* Hf3ZrCN3 (#221): LDA cell volume per atom 11.5 Å³/atom
* Ca2AuNi2 (#71): r2SCAN cell volume per atom 19.2 Å³/atom
* NaLi2AcP2 (#164): r2SCAN cell volume per atom 20.3 Å³/atom
* Cu2CdHfS2Se2 (Fmm2): SevenNet-0 (machine-learned potential) cell volume per atom 23.3 Å³/atom
* B3 beryllium sulfide, +1% strain applied along the [110] axis: r2SCAN cell volume per atom 14.5 Å³/atom
* Sr3InO (#221): r2SCAN cell volume per atom 28.2 Å³/atom
* L12 Co3Pt: AM05 cell volume per atom 11.6 Å³/atom
* Sr2Au (#58), (010) in-plane biaxial strain of -1.2%: OFR2 cell volume per atom 39.7 Å³/atom
* ZrSnTi2Te8 (#12): vdW-DF3-opt1 cell volume per atom 28.9 Å³/atom
* Ba2PdH4 (#139): HSE06 cell volume per atom 18.0 Å³/atom
* Sc6InAgZn4 (I4/mmm): r2SCAN cell volume per atom 19.4 Å³/atom
* Bi3GaO (#221): r2SCAN cell volume per atom 24.5 Å³/atom